Simulation summary

| Crystal | Space group | Theory | Remark | Mean electron mass [m_e] |
|---|---|---|---|---|
| cubic Tl2LiYI6 | Fm-3m | LDA (VWN) | doubtful | 0.41 |